Crystal; Symmetry; Theory; ΔHf [eV/atom]
trigonal CoO6PtRu; P-31c; r2SCAN+U; -0.94
HP-LaPdSn; -; r2SCAN; -0.98
triclinic C4H14CaN2O7; P-1; r2SCAN+rVV10; -0.94
hexagonal CmPt2Sn; P6_3/mmc; r2SCAN; -0.96